Compound	Space group	System	Method	Remark	Substitutional energy [eV]
Sc4Sb3Se	Cmmm	Nb substituting for Sb (site 1 of 2), 1 in 12	DFT-LDA	doubtful: it includes the strain energy of another functional's geometry	4.61
InBiTe2	R3m	Hg substituting for In, 1 in 7	MACE-MPA-0 (machine-learned potential)	-	0.39
Au2In3Sb	P-4m2, #115	Cu at the Au position, site fraction 1/8	HSE	-	0.47
gamma′-trinickel aluminide	Pm-3m, #221	Pb at the Ni position, site fraction 1/24	GGA-PBEsol	-	1.82
Y2Au4ZnGa3	C222, #21	Ni at the Au position (site 2 of 3), site fraction 1/12	r²SCAN	-	0.20
AgCu2PS4	Pmn21, #31	Se at the S position (site 1 of 3), site fraction 1/16	vdW-DF2	doubtful: it includes the strain energy of another functional's geometry	0.59
beta-CoGa	-	Ta at the Co position, site fraction 1/16	PET-OMat-S (machine-learned potential)	-	1.70
ZrCoSi	P21/m, #11	As at the Si position (next to 3 Co and 6 Zr), site fraction 1/12	PET-OMAD-S (machine-learned potential)	-	-0.34
TbRh3B2	P6/mmm, #191	C at the B position, site fraction 1/12	PET-OMat-S (machine-learned potential)	-	1.94
hexagonal yttrium indium oxide	P63cm, #185	Ti at the In position, site fraction 1/6	HSE	doubtful: it includes the strain energy of another functional's geometry	-3.28
ZrTiSe3Te	Pm, #6	As at the Te position (next to 2 Ti and 1 Zr), site fraction 1/4	r²SCAN	doubtful: it includes the strain energy of another functional's geometry	1.02
Y3Al4Ge2	P31m	Sb substituting for Ge, 1 in 6	vdW-DF-C09	doubtful: it includes the strain energy of another functional's geometry	0.42
Pd3Tl2Se2	R-3m, #166	P at the Se position, site fraction 1/8	LAK	doubtful: it includes the strain energy of another functional's geometry	0.75
BaIn2S2Se2	Cccm	As substituting for S, 1 in 8	HSE	-	2.26
ZrSnTeS3	-	Bi at the S position (site 1 of 3) in a sheet, site fraction 1/18	GGA-PBEsol	doubtful	2.31
L21 Co2FeAl	-	Zn at the Fe position, site fraction 1/8	HSE	doubtful: it includes the strain energy of another functional's geometry	1.63